compound	space group	case	functional	remark	result
β-Ga2O3	#12	Ge_Ga-Zn_Ga complex, charge +1, spin 1/2, on the Ga site with 4 O at a mean 1.84 Å and the Ga site with 4 O at a mean 1.84 Å, about C1 symmetry, nucleus: Ge with 4 O at 1.74 to 1.78 Å, part of the defect, 4.73 Å from the atom with the most spin	DD-PBE0 on HSE06 geometries	the isotropic part lacks core polarization	⁷³Ge isotropic HF parameter a 0.11 MHz; uniaxial part (A∥ − A_iso)/2 of the Ge-73 hyperfine tensor -0.02 MHz
adsorbate-free Ru(0001)	-	band of the skeletal bend at C bonded to two C and three Ru (mixed with the Ru-C stretch of CH bonded to two C and Ru; bend of CH bonded to two C and Ru; one mode per cell) at the reacting site after the step C5H5* → C5H4* + H* (earlier: Cp is adsorbed alone), in-plane cell area of 1.0 nm²	rev-vdW-DF2	not checked against measurements; the product may have lower forms	IIR per cell (E ⊥ surface) 2.2 km/mol
Al vacancy near the interface of SiO2 on the polar faces of Al0.25Ga0.75N	-	5.9 Å into the Al0.25Ga0.75N from interface 1, the metal face, (0001), of Al0.25Ga0.75N against SiO2, site bonded to 4 N	hybrid DFT (HSE06)	one site in one model; not converged with the cell's size; an unsure charge correction; this method missed its lab check	optical (vertical) defect level for charge -2 → -3, referenced to the valence band edge of Al0.25Ga0.75N 2.92 eV; E_rel (q: -2 → -3, after the vertical transition) 0.77 eV; optical (vertical) defect level for charge -3 → -2, referenced to the valence band edge of Al0.25Ga0.75N 1.55 eV; E_rel (q: -3 → -2, after the vertical transition) 0.59 eV; configuration-coordinate difference ΔQ between the -2 and -3 charge states 2.1 amu^½ Å
hexagonal BN	-	C_B-C_N complex, at the measured lattice, charge -1, spin 1/2, about C2v symmetry, nucleus: C with 1 C at 1.40 Å and 2 N at 1.41 to 1.42 Å, part of the defect and with the most spin	r2SCAN on HSE06 geometries	in a test radical the isotropic part was over 25% off the all-electron value	¹³C isotropic hyperfine parameter a_iso 97.8 MHz; ¹³C anisotropic hyperfine parameter b (A∥ = a + 2b) 54.0 MHz
polar Pca2₁ Hf0.5Zr0.5O2 containing Be on 3.12% of cation sites together with compensating O-site vacancies on 1.56% of O sites	-	in-plane lattice fixed to the polar phase's (001) plane at +2% biaxial strain, most stable orientation of this phase, one Zr16Hf15BeO63 special quasirandom structure	DFT (LDA)	not checked against measurements	calculated band gap (counting any defect levels) 3.8 eV
Mn at the coincidence interface of Rh(111) with N-terminated WC-type TaN(0001)	-	one solute atom per 1.00 nm², matched at 16:13 surface cells, rotated by 13.9°, TaN strained by 1.5% and 1.5%	RPBE	not checked against measurements; an idealized interface, with no sites tried inside the TaN	solute binding energy at the most stable site relative to a substitutional site in bulk Rh, negative if bound -0.53 eV
α-cristobalite SiO2(101) surface with 4.9 single silanol groups per nm²	-	band of the N-C stretch of CH3 bonded to N (one mode per cell) at the reacting site after the step O-HfCl3* + MeNH2 → O-HfCl2(NHMe)* + HCl (earlier: HfCl4 binds at O-H and loses Cl as HCl), in-plane cell area of 1.6 nm²	rev-vdW-DF2	not checked against measurements; the product may have lower forms	IIR per cell (E ⊥ surface) 64 km/mol
an adatom of Cs on free-standing monolayer 2H-WSe2	-	-	r2SCAN+rVV10+SOC	a shallow level, mostly set by the cell's size; depends on the cell's size; such values missed their lab check	trap level Et − Ev (+/0) 1.08 eV; trap depth Ec − Et (+/0) 0.33 eV; ε(+1/0) − E_vac -4.01 eV
5-atom Sb cluster on bare CoSi2(111), ending in a Si-Co-Si trilayer	-	lowest-energy flat-lying configuration	r2SCAN+rVV10	-	shortest Sb-Sb bond length in the cluster 2.98 Å; shortest adsorbate–Co(surface) distance 2.59 Å; cluster charge by Bader (QTAIM) partitioning 0.51 e; net Hirshfeld spin moment of the cluster 0.0 μ_B; E_adh (vs. isolated cluster at its as-adsorbed geometry, positive if bound) 12.35 eV
amorphous oxide of In and Ga in the atomic ratio 1:1	-	Ga atom (neighbours O at 1.79, 1.83 and 1.84 Å; nearest metal Ga at 2.75 Å; 2.03 Å from the defect) at an O vacancy holding one H (charge 0; as H on metal; the missing O was bonded to 1 In and 2 Ga; nearest metals Ga at 2.0 Å, Ga at 2.3 Å, In at 2.4 Å, In at 2.7 Å and In at 3.5 Å)	LAK on r2SCAN geometries	a learned potential made the glass; this form is never the stable one in HSE06	s-projected atomic spin population (PAW sphere) 0.036 electrons; p-projected spin density integrated over the atomic PAW sphere 0.069 electrons; d component of the site-projected spin magnetisation (PAW sphere) 0.018 electrons
hydroxylated hexagonal La2O3(0001), with 10.0 OH per nm²	-	band of the skeletal bend at La bonded to eight O (mixed with the Hf-O stretch of OH bonded to Hf and two La; bend of OH bonded to three La; one mode per cell) at the reacting site after the step O-H* + HfCl4 → O-HfCl3* + HCl, 1.2 nm² cell	rev-vdW-DF2	such values missed their lab check in r2SCAN+rVV10; one of several forms of this termination; the product may have lower forms	harmonic vibrational wavenumber ν̃ 461 1/cm
corundum (Al2O3)	-	N_O-Cu_i complex, Q = +2, S = 1, ~C1	DD-PBE0 on HSE06 geometries	-	total aluminum spin population 0.01 electrons; total copper spin population 0.93 electrons; total nitrogen spin population 0.47 electrons; total oxygen spin population 0.60 electrons
PbF2 bulk	Fm-3m	etch reaction PbF2(s) + TMEDA(g) → PbF2(TMEDA)(g) (TMEDA = tetramethylethylenediamine)	RPBE//r2SCAN+rVV10	only r2SCAN+rVV10 has a lab check's verdict	overall ΔE per removed atom 0.69 eV
a single Mn adatom on Cu(100) under 1.5% of biaxial compression	-	-	DFT (PBEsol)	not checked against measurements	adatom migration barrier for hopping in the most favourable direction 0.474 eV
AlH2(N(CH3)2) adsorbed on Al/Cu-terminated θ-CuAl2(101)	-	-	rev-vdW-DF2	this method missed its lab check	energy of adsorption (negative = exothermic) -1.99 eV; formation energy w.r.t. Al(s) + CH4(g) + NH3(g) + H2(g) 0.38 eV
monoclinic HfO2	#14	v_Hf-Li_i complex, charge -1, atom: O with 1 O at 1.49 Å, 1 Li at 2.09 Å and 1 Hf at 2.15 Å, 2.1 Å from the defect	PBEsol ΔSCF on r2SCAN geometries	such values missed their lab check	O 1s XPS chemical shift vs. the equivalent site in the defect-free crystal 1.48 eV; O 1s core-level shift with respect to the site-averaged pristine bulk value 1.24 eV
amorphous oxide of In and Ga in the atomic ratio 2:1	-	O atom (bonded to 3 In; 3.59 Å from the defect) at an O vacancy (charge 0; the missing O was bonded to 1 In and 2 Ga; nearest metals Ga at 1.5 Å, In at 2.1 Å, Ga at 2.1 Å, In at 3.0 Å and In at 3.5 Å)	HSE06 on r2SCAN geometries	such values missed their lab check; a learned potential made the glass	¹⁷O quadrupole coupling constant (C_Q) 6.00 MHz
HfZrO4	#7	La_Hf-Si_Hf complex, polar orthorhombic phase, Hf and Zr in alternate (001) planes, charge 0, spin 1/2, about C1 symmetry, nucleus: O with 2 Hf at 2.07 to 2.12 Å and 1 Zr at 2.14 Å, 2.55 Å from the atom with the most spin	hybrid DFT (HSE06)	a lower, rearranged state exists	oxygen-17 hyperfine interaction tensor eigenvalue closest to zero -0.75 MHz; intermediate-magnitude principal value of the ¹⁷O hyperfine tensor -0.97 MHz; largest-magnitude principal value of the ¹⁷O hyperfine tensor -27.2 MHz; core correction A1c to the ¹⁷O Fermi-contact hyperfine coupling 7.30 MHz
[Fe(C2H5O7P2)(H2O)4]- (solvent: water)	-	octahedral, quintet, ligand bound by 2 phosphoryl O, protonated at alcohol O and phosphoryl O; ligand, in any protonation state: 1-hydroxyethane-1,1-diphosphonate	B3LYP-D4/C-PCM with no outer waters	-	O–H bond length of the H with the most positive partial charge 0.971 Å; zero point energy EZP 510.4 kJ mol⁻¹; number of atoms coordinated to Fe 6
amorphous oxide of In and Zn in the atomic ratio 1:1	-	O atom (bonded to 2 In and 2 Zn at 1.94 to 2.27 Å), pristine, quenched model 5	DFT (r2SCAN)	such values missed their lab check; a learned potential made the glass; the sign means little, as η is near 1	¹⁷O quadrupole coupling constant (C_Q) -0.86 MHz; η (EFG) 0.93
zircon-type HfSiO4	-	point defect Fe_Hf, charge +1, spin 7/2, about C1 symmetry, nucleus: O with 1 Si at 1.69 Å and 1 Fe at 2.12 Å, 2.12 Å from the atom with the most spin	hybrid DFT (HSE06)	-	oxygen-17 hyperfine interaction tensor eigenvalue closest to zero -5.55 MHz; intermediate-magnitude principal value of the ¹⁷O hyperfine tensor -5.97 MHz; largest-magnitude principal value of the ¹⁷O hyperfine tensor -45.3 MHz; core correction A1c to the ¹⁷O Fermi-contact hyperfine coupling 13.6 MHz
a-In–Ga–Zn–O with cation ratio In:Ga:Zn = 4:1:1	-	O atom (bonded to 4 In; 3.00 Å from the defect) at an O vacancy with one H 2.5 Å away (charge -1; as H on metal; the missing O was bonded to 4 In; the metals nearest to the vacant site are In at 1.9 Å, In at 2.0 Å, In at 2.0 Å, In at 2.4 Å and In at 3.7 Å)	HSE06 on r2SCAN geometries	such values missed their lab check; a learned potential made the glass; the structure isn't a minimum in HSE06; it may ionize in a larger cell; metals trap two of the electrons, and in HSE06 such forms are almost never as stable as charge +1; includes a lasting rearrangement of the glass; the sign means little, as η is near 1	¹⁷O quadrupole coupling constant (C_Q) 2.31 MHz
WSi2	#139	V_W-V_Si divacancy	DFT (PBEsol)	not checked against measurements; may not be converged with the cell's size	pair binding energy for Si vacancy and W vacancy (positive means attraction) 0.35 eV
bilayer of H-MoSeTe (Se-Mo-Te from the bottom) on H-MoSeTe (Te-Mo-Se from the bottom) in AbA AbA stacking	-	stacking notation starts at the bottom, capitals mark anions	rev-vdW-DF2	not checked against measurements; sensitive to the choice of valence shells	total energy minus that of the AbA BcB stacking sequence 91.54 meV per unit cell; perpendicular distance between facing atomic planes of neighbouring layers 3.756 Å
interfacial N dangling bond backed by three Ga, with F added, in Si3N4 on the polar faces of GaN	-	Si3N4/GaN interface 2, nitrogen-polar (000-1) orientation of the GaN, 1.0 Å into the GaN	hybrid DFT (HSE06)	one site in one model; the passivant doesn't stay bonded at the defect; the defect moves or rebonds away from this site; its depth differs with its charge	total spin moment in charge state -1 1 μ_B; length of the shortest bond formed by the F atom, with Si, charge state -1 1.622 Å; net atomic charge on the F atom from IAO population analysis, charge state -1 -0.54 e; largest atomic Hirshfeld spin population, on N, charge state -1 0.64 μ_B
the third intermediate in the aqueous cleavage of the Ge-N bond of GeF3-NHGe(OH)3 (a cluster model of the oxidised surface of a nitride of Ge) by acid hydrolysis with H3O⁺	-	3 further explicit waters, etchant at 1 mol/L, associative path; at this point: adduct	B3LYP-D4/C-PCM	-	interatomic distance r(Ge-N) for the bond to the departing group 2.018 Å; d(Ge–O) of the new bond 1.802 Å; angle θ between the newly formed bond and the bond to the leaving group (LG) 89 deg
Sn-decorated Σ9 (114)[1-10] symmetric tilt grain boundary in fcc Rh	-	0.82 solute atoms/nm²	DFT (r2SCAN)	this method missed its lab check	impurity segregation energy at its preferred segregation site, relative to its preferred site in bulk rhodium (negative if bound) -0.64 eV
P42/mnm phase of SnO2 containing 1.1×10²¹ manganese atoms per cm³ in place of 4.17% of its tin atoms	-	periodically doped with neutral impurities, r2SCAN cell parameters from before doping, excluding SOC	TASK on r2SCAN geometries	not checked against measurements	calculated average majority-spin in-gap impurity band energy relative to the VBM 1.93 eV; calculated E_bottom(in-gap impurity band, majority spin) − EV 1.88 eV; calculated in-gap IB maximum, E_max − Ev (majority spin) 1.98 eV; occupation of the spin-up (majority) impurity band in the bandgap 0.0 %; degree of localisation on Mn of the majority-spin impurity band in the gap 54 %; weight of the majority-spin in-gap impurity band on the neighbors of Mn 33 %
SiH2I2 adsorbed on Si-terminated MnP-type RhSi(011) (axes b < a < c) precovered with 4.4 PF3 per nm²	-	1.58 nm² cell	rev-vdW-DF2	this method missed its lab check on clean surfaces	energy of adsorption (negative = exothermic) -0.36 eV
a-In–Ga–Zn–O with cation ratio In:Ga:Zn = 3:2:1	-	O atom (neighbours Zn at 1.94 Å (which has 4 O), Zn at 1.95 Å (4 O), In at 2.15 Å (4 O), In at 2.46 Å (6 O); 2.62 Å from the defect) at an O vacancy holding one H (charge -1; as H on metal; the missing O was bonded to 1 In, 1 Ga and 1 Zn; nearest metals Zn at 1.9 Å, Ga at 1.9 Å, In at 2.2 Å, Ga at 3.2 Å and In at 3.7 Å)	DFT (r2SCAN)	not checked against measurements; a learned potential made the glass; metals trap two of the electrons, and in HSE06 such forms are almost never as stable as charge +1; without the cell's charged background, about 0.2 eV higher per unit of positive charge; with the core hole its sign may differ	initial-state chemical shift of the O 1s binding energy from its mean in the defect-free film -0.71 eV; initial-state oxygen 1s core-electron binding energy minus that of the same atom without the defect -0.61 eV
amorphous In-Ga-Zn oxide (In:Ga:Zn = 5:1:3)	-	H on metal at an O vacancy holding one H (charge +1)	DFT (r2SCAN)	such values missed their lab check, which had only other elements; a learned potential made the glass; some sites aren't minima in HSE06; some sites include a lasting rearrangement of the glass	²H nuclear quadrupole coupling constant C_Q (mean absolute value, 18 sites) 0.054 MHz; ²H C_Q magnitude (min. of 18 sites) 0.032 MHz; maximum magnitude of the ²H quadrupolar coupling constant C_Q over 18 sites 0.070 MHz; 1σ spread in the magnitude of C_Q(²H) across 18 sites 0.010 MHz; mean absolute value of C_Q(H-2) over the 3 sites bonded to 1 Ga plus 1 Zn 0.062 MHz; mean absolute value of C_Q(H-2) over the 5 sites bonded to 2 In 0.058 MHz
4H-SiC	-	As_Si-Sc_Si complex, 4H polytype, charge +1, spin 1/2, on the hexagonal site of Si and the quasi-cubic site of Si, about Cs symmetry, nucleus: Si with 4 C at 1.86 to 1.88 Å, 1.86 Å from the atom with the most spin, mean of 2 alike	DD-PBE0 on HSE06 geometries	the isotropic part lacks core polarization	²⁹Si Fermi contact term 25.3 MHz; axial component b of the ²⁹Si hyperfine tensor (A∥ = a + 2b) 0.65 MHz